Simulation summary

With LAK on r2SCAN geometries, we obtain for an In atom (neighbours O at 2.03, 2.10, 2.12, 2.15 and 2.21 Å; nearest metal Ga at 2.91 Å; 3.0 Å from the defect) at an O vacancy (charge +1; the missing O was bonded to 3 In and 1 Ga; nearest metals Ga at 2.2 Å, In at 2.3 Å, In at 2.4 Å, In at 2.8 Å and In at 3.0 Å) in low-density amorphous InGaZnO4 (5.53 g/cm³) (remark: a learned potential made the glass; this form is never the stable one in HSE06) a net s spin on the atom (in its PAW sphere) of -0.001 electrons, a net p spin on the atom (in its PAW sphere) of -0.002 electrons and a net d spin on the atom (in its PAW sphere) of 0.000 electrons.